Relaxed structures from a DFT study of Zn substituting for Rh at the Σ3 (112)[1-10] symmetric tilt grain boundary in CsCl-type RhAl

They can include metastable forms and reference structures, such as a clean host or a free molecule. Learned potentials proposed many of the starting structures, and made any amorphous part.

A slab (Al96Rh95Zn), relaxed in r2SCAN with the first 24 atoms held:
192
Lattice="8.4246 5.159 0 -8.4246 5.159 0 0 0 41.01" pbc="T T F"
Rh -4.213 4.344 18.525
Rh 0 4.344 18.525
Rh 4.213 4.344 18.525
Rh 0 9.503 18.525
Al 0 1.785 18.557
Al -4.212 6.944 18.557
Al 0 6.944 18.557
Al 4.212 6.944 18.557
Rh -2.107 2.648 19.896
Rh 2.106 2.648 19.896
Al -6.319 5.22 19.896
Al -2.106 5.22 19.896
Al 2.106 5.22 19.896
Al 6.318 5.22 19.896
Rh -2.106 7.807 19.896
Rh 2.106 7.807 19.896
Al 0 1.784 21.236
Al -4.212 6.943 21.236
Al 0 6.943 21.236
Al 4.212 6.943 21.236
Rh -4.213 4.344 21.27
Rh 0 4.344 21.27
Rh 4.213 4.344 21.27
Rh 0 9.503 21.27
Zn 4.207 5.843 6.338
Al 4.203 3.251 6.533
Al -4.221 3.393 6.471
Al -0.004 3.429 6.516
Al -0.016 8.587 6.516
Rh -0.011 0.831 6.589
Rh -4.22 5.935 6.593
Rh -0.007 5.989 6.589
Al -2.093 1.69 7.541
Al 2.096 1.654 7.514
Al -2.112 6.814 7.515
Al 2.077 6.848 7.539
Rh 2.175 4.275 7.619
Rh 6.23 4.276 7.619
Rh -6.32 4.201 7.651
Rh -2.124 4.201 7.653
Rh 0.015 2.575 8.907
Al -4.221 5.124 8.868
Al -0.012 5.15 8.852
Al 4.203 5.124 8.902
Rh -4.221 7.711 8.922
Rh -0.032 7.734 8.908
Rh 4.203 7.662 8.9
Al -0.006 10.308 8.852
Al -2.117 3.44 10.036
Al 2.102 3.44 10.033
Al -2.118 8.599 10.034
Al 2.1 8.6 10.035
Rh -6.324 6.024 10.097
Rh -2.116 6.024 10.097
Rh 2.096 6.021 10.088
Rh 6.312 6.021 10.088
Al -0.003 1.721 11.292
Rh -4.219 4.305 11.313
Rh -0.004 4.3 11.296
Rh 4.205 4.295 11.315
Al -4.219 6.873 11.305
Al -0.01 6.88 11.293
Al 4.205 6.883 11.299
Rh -0.011 9.46 11.297
Rh -2.111 2.598 12.512
Rh 2.101 2.599 12.523
Al -6.325 5.173 12.5
Al -2.111 5.173 12.5
Al 2.097 5.172 12.5
Al 6.315 5.172 12.5
Rh -2.113 7.758 12.523
Rh 2.099 7.757 12.512
Rh -0.004 0.873 13.72
Al -4.217 3.46 13.723
Al -0.004 3.461 13.719
Al 4.208 3.459 13.729
Rh -4.217 6.036 13.731
Rh -0.005 6.032 13.72
Rh 4.207 6.033 13.72
Al -0.005 8.62 13.719
Al -2.11 1.743 14.946
Al 2.103 1.743 14.95
Rh -6.322 4.328 14.942
Rh -2.11 4.327 14.942
Rh 2.103 4.33 14.944
Rh 6.315 4.33 14.945
Al -2.11 6.902 14.949
Al 2.102 6.902 14.946
Rh -4.215 2.606 16.122
Rh -0.003 2.607 16.122
Rh 4.21 2.608 16.127
Rh -0.002 7.765 16.122
Al -0.002 0.033 16.169
Al -4.215 5.191 16.171
Al -0.003 5.192 16.169
Al 4.21 5.193 16.17
Al -2.107 3.476 17.413
Al 2.105 3.476 17.414
Rh -6.32 6.069 17.387
Rh -2.107 6.069 17.387
Rh 2.104 6.069 17.387
Rh 6.318 6.069 17.387
Al -2.106 8.635 17.414
Al 2.105 8.635 17.413
Al -2.107 3.476 22.377
Al 2.105 3.476 22.377
Rh -6.32 6.069 22.406
Rh -2.107 6.069 22.407
Rh 2.105 6.069 22.406
Rh 6.317 6.069 22.407
Al -2.107 8.635 22.377
Al 2.105 8.635 22.377
Al -0.002 0.034 23.624
Al -4.215 5.193 23.624
Al -0.002 5.193 23.624
Al 4.21 5.193 23.624
Rh -4.214 2.608 23.671
Rh -0.002 2.608 23.671
Rh 4.21 2.608 23.671
Rh -0.002 7.767 23.671
Al -2.109 1.743 24.841
Al 2.103 1.743 24.84
Al -2.109 6.902 24.841
Al 2.103 6.902 24.84
Rh -6.321 4.327 24.851
Rh -2.109 4.326 24.851
Rh 2.103 4.327 24.851
Rh 6.315 4.326 24.851
Rh -0.004 0.88 26.07
Al -4.216 3.464 26.074
Al -0.004 3.464 26.074
Al 4.208 3.464 26.074
Rh -4.216 6.039 26.07
Rh -0.004 6.039 26.07
Rh 4.208 6.039 26.07
Al -0.004 8.623 26.074
Rh -2.111 2.595 27.28
Rh 2.101 2.595 27.28
Al -6.324 5.175 27.281
Al -2.111 5.176 27.281
Al 2.101 5.176 27.281
Al 6.313 5.176 27.281
Rh -2.111 7.754 27.28
Rh 2.101 7.754 27.28
Al -0.006 1.731 28.509
Rh -4.218 4.318 28.488
Rh -0.006 4.318 28.488
Rh 4.206 4.318 28.488
Al -4.218 6.89 28.509
Al -0.006 6.89 28.509
Al 4.207 6.89 28.509
Rh -0.006 9.477 28.488
Al -2.113 3.44 29.713
Al 2.1 3.44 29.713
Rh -6.325 6.02 29.701
Rh -2.113 6.02 29.701
Rh 2.099 6.02 29.701
Rh 6.312 6.02 29.701
Al -2.112 8.599 29.713
Al 2.1 8.599 29.713
Rh -4.219 2.583 30.905
Rh -0.007 2.583 30.905
Rh 4.205 2.583 30.905
Rh -0.007 7.742 30.905
Al -4.219 5.16 30.971
Al -0.007 5.16 30.971
Al 4.205 5.16 30.971
Al 8.417 5.16 30.971
Al -2.113 1.714 32.15
Al 2.099 1.714 32.15
Rh -6.326 4.288 32.092
Rh -2.113 4.287 32.092
Rh 2.099 4.287 32.092
Rh 6.311 4.287 32.092
Al -2.113 6.873 32.15
Al 2.099 6.873 32.15
Rh -0.005 0.792 33.356
Rh -4.218 5.951 33.356
Rh -0.005 5.951 33.356
Rh 4.207 5.951 33.356
Al -4.218 3.395 33.481
Al -0.006 3.395 33.481
Al 4.206 3.395 33.481
Al -0.006 8.554 33.481
Rh -2.112 2.554 34.419
Rh 2.101 2.554 34.419
Rh -2.112 7.713 34.419
Rh 2.101 7.713 34.419
Al -6.324 5.143 34.493
Al -2.111 5.143 34.493
Al 2.101 5.143 34.493
Al 6.313 5.143 34.493

A slab (Al96Rh95Zn), relaxed in r2SCAN with the first 24 atoms held:
192
Lattice="8.4246 5.159 0 -8.4246 5.159 0 0 0 41.01" pbc="T T F"
Rh -4.213 4.344 18.525
Rh 0 4.344 18.525
Rh 4.213 4.344 18.525
Rh 0 9.503 18.525
Al 0 1.785 18.557
Al -4.212 6.944 18.557
Al 0 6.944 18.557
Al 4.212 6.944 18.557
Rh -2.107 2.648 19.896
Rh 2.106 2.648 19.896
Al -6.319 5.22 19.896
Al -2.106 5.22 19.896
Al 2.106 5.22 19.896
Al 6.318 5.22 19.896
Rh -2.106 7.807 19.896
Rh 2.106 7.807 19.896
Al 0 1.784 21.236
Al -4.212 6.943 21.236
Al 0 6.943 21.236
Al 4.212 6.943 21.236
Rh -4.213 4.344 21.27
Rh 0 4.344 21.27
Rh 4.213 4.344 21.27
Rh 0 9.503 21.27
Al -4.217 3.42 6.513
Al -0.004 3.42 6.513
Al 4.208 3.42 6.513
Al -0.004 8.579 6.513
Rh -0.005 0.83 6.588
Rh -4.217 5.989 6.588
Rh -0.004 5.989 6.588
Rh 4.208 5.989 6.588
Al -2.111 1.672 7.526
Al 2.101 1.672 7.526
Al -2.111 6.83 7.526
Al 2.101 6.83 7.526
Rh -6.323 4.227 7.651
Rh -2.111 4.227 7.651
Rh 2.102 4.227 7.651
Rh 6.314 4.227 7.651
Rh -0.006 2.565 8.915
Al -4.218 5.151 8.858
Al -0.006 5.151 8.858
Al 4.206 5.151 8.858
Rh -4.219 7.724 8.915
Rh -0.006 7.724 8.915
Rh 4.206 7.724 8.915
Al -0.006 10.31 8.858
Al -2.112 3.437 10.038
Al 2.1 3.437 10.038
Al -2.112 8.596 10.038
Al 2.1 8.596 10.038
Rh -6.324 6.02 10.101
Rh -2.112 6.02 10.101
Rh 2.1 6.02 10.101
Rh 6.312 6.02 10.101
Al -0.005 1.719 11.295
Rh -4.218 4.298 11.304
Rh -0.006 4.298 11.304
Rh 4.207 4.298 11.304
Al -4.218 6.878 11.295
Al -0.005 6.878 11.295
Al 4.207 6.878 11.295
Rh -0.006 9.457 11.304
Rh -2.111 2.597 12.522
Rh 2.101 2.597 12.522
Al -6.323 5.169 12.501
Al -2.111 5.169 12.501
Al 2.101 5.169 12.501
Al 6.314 5.169 12.501
Rh -2.111 7.756 12.522
Rh 2.101 7.756 12.522
Rh -0.004 0.872 13.721
Al -4.216 3.459 13.721
Al -0.004 3.459 13.721
Al 4.208 3.459 13.721
Rh -4.216 6.031 13.721
Rh -0.004 6.031 13.721
Rh 4.208 6.031 13.721
Al -0.004 8.618 13.721
Al -2.109 1.741 14.948
Al 2.103 1.741 14.948
Rh -6.321 4.327 14.945
Rh -2.109 4.327 14.945
Rh 2.103 4.327 14.945
Rh 6.315 4.327 14.945
Al -2.109 6.9 14.948
Al 2.103 6.9 14.948
Rh -4.214 2.605 16.123
Rh -0.002 2.605 16.123
Rh 4.21 2.605 16.123
Rh -0.002 7.764 16.123
Al -0.002 0.032 16.169
Al -4.214 5.191 16.169
Al -0.002 5.191 16.169
Al 4.21 5.191 16.169
Al -2.107 3.475 17.414
Al 2.105 3.475 17.414
Rh -6.319 6.068 17.387
Rh -2.107 6.068 17.387
Rh 2.105 6.068 17.387
Rh 6.317 6.068 17.387
Al -2.107 8.634 17.413
Al 2.105 8.634 17.414
Al -2.107 3.475 22.378
Al 2.105 3.475 22.377
Rh -6.32 6.068 22.407
Rh -2.107 6.068 22.406
Rh 2.104 6.068 22.406
Rh 6.318 6.068 22.406
Al -2.107 8.634 22.378
Al 2.105 8.634 22.378
Al -0.001 0.031 23.625
Al -4.215 5.191 23.625
Al -0.003 5.191 23.625
Al 4.21 5.193 23.624
Rh -4.215 2.608 23.67
Rh -0.002 2.605 23.672
Rh 4.21 2.607 23.671
Rh -0.002 7.764 23.672
Al -2.109 1.741 24.841
Al 2.103 1.74 24.841
Al -2.109 6.899 24.842
Al 2.102 6.9 24.84
Rh -6.322 4.325 24.853
Rh -2.109 4.324 24.853
Rh 2.102 4.324 24.852
Rh 6.316 4.324 24.852
Rh -0.003 0.874 26.073
Al -4.216 3.463 26.076
Al -0.004 3.459 26.075
Al 4.208 3.463 26.073
Rh -4.217 6.038 26.069
Rh -0.006 6.034 26.074
Rh 4.207 6.04 26.066
Al -0.004 8.619 26.075
Rh -2.108 2.589 27.282
Rh 2.102 2.59 27.283
Al -6.32 5.17 27.286
Al -2.115 5.17 27.286
Al 2.1 5.172 27.28
Al 6.313 5.173 27.28
Rh -2.112 7.749 27.284
Rh 2.096 7.749 27.281
Al 0 1.721 28.51
Rh -4.219 4.31 28.485
Rh -0.006 4.31 28.493
Rh 4.206 4.324 28.478
Al -4.219 6.885 28.51
Al -0.013 6.88 28.511
Al 4.206 6.891 28.507
Rh -0.008 9.47 28.493
Al -2.109 3.436 29.716
Al 2.105 3.434 29.715
Rh -6.314 6.008 29.708
Rh -2.126 6.008 29.708
Rh 2.099 6.013 29.706
Rh 6.31 6.013 29.707
Al -2.119 8.593 29.715
Al 2.094 8.595 29.717
Rh -4.221 2.6 30.902
Rh 0.01 2.562 30.901
Rh 4.204 2.583 30.906
Rh -0.027 7.721 30.901
Al -0.008 5.145 30.966
Al -4.22 5.18 31.03
Al 4.203 5.162 30.962
Al -0.008 10.303 30.966
Al -2.114 1.711 32.138
Rh -6.323 4.294 32.096
Rh -2.118 4.293 32.094
Rh 2.09 4.264 32.111
Rh 6.316 4.264 32.112
Al 2.095 6.87 32.139
Al 2.148 1.683 32.167
Al -2.166 6.841 32.167
Rh -0.02 0.787 33.343
Rh 0.002 5.946 33.345
Rh 4.202 5.957 33.329
Al -4.221 3.4 33.423
Al 4.202 3.419 33.434
Al -0.018 3.376 33.453
Al 0 8.535 33.454
Rh 2.112 2.505 34.437
Rh -2.138 2.583 34.407
Rh -2.13 7.664 34.437
Rh 2.119 7.744 34.409
Al -6.407 5.116 34.516
Al -2.039 5.115 34.514
Al 2.127 5.161 34.495
Al 6.279 5.162 34.495
Zn -4.222 6.657 35.336
